SnZnTe2, neutral Te vacancy (next to 3 Zn) in a sheet, 36-atom cell | HSE06 (remark: doubtful) | E_vac − E_CBM 4.31 eV
UNi2Al3 [Cmmm, #65], neutral vacancy on the aluminum sublattice (V_Al) (site 2 of 2), supercell size: 36 atoms, reference: pure elements | SevenNet-0 (machine-learned potential) | energy of formation 1.69 eV
WMo3SSe7 [Pm], Sb substituting for Mo (site 1 of 3), 1 in 12 | PBEsol (remark: doubtful) | total magnetic moment per cell 0.000 μ_B | maximum spin magnetic moment on a single atom 0.000 μ_B
Y3Ni2AuIn3 [P-62m, #189], (10-10) face, 19.5-Å-thick slab | vdW-DF2 | WF 3.80 eV
In2Al4AsSb5 [P1, #1], neutral vacancy on the aluminum sublattice (V_Al) (site 3 of 4), supercell size: 24 atoms, reference: pure elements | LDA (remark: doubtful: it includes the strain energy of another functional's geometry) | energy of formation 2.53 eV
CaMnRhP2 [I-4m2, #119], (100) face, 3.9-Å-thick slab | PBEsol+SOC | surface energy σ 1.65 J m⁻²
Cu3AgCd2Si2Te8 [C2, #5] | PET-OMat-S (machine-learned potential) | formation energy -0.18 eV atom⁻¹
Mg3S2Te [Cm, #8] | mBJ | hole effective mass (harmonic mean over directions) 0.820 m0
CoIrPt4Al8 [C2/m, #12] | r2SCAN+rVV10 (remark: doubtful: it includes the strain energy of another functional's geometry) | E_mix (ref. CoPt2Al4 and IrPt2Al4, both R-3m) 3.586 meV per atom
SrSbS2I [P21/m, #11], (110) face, 4.2-Å-thick slab | HSE06 | mean nearest-neighbor separation 2.695 angstrom | z_max − z_min of the slab's atomic positions 2.821 angstrom | shortest nearest-neighbor distance 2.378 angstrom
ZrAuGe2 [P4/nmm, #129], (101) face, 14.4-Å-thick slab | PBEsol | mean nearest-neighbor separation 2.681 angstrom | z_max − z_min of the slab's atomic positions 14.46 angstrom | shortest nearest-neighbor distance 2.551 angstrom
CoPTe [Pca21, #29] | evGW0@PBEsol | computed electronic band gap 0.93 eV